DFT (LDA) run on Mo3ReSe4Te4 (Pm), +1% [010] uniaxial strain finished: electronic density of states near the Fermi level (within about 0.4 eV) = 0.309 states/eV per atom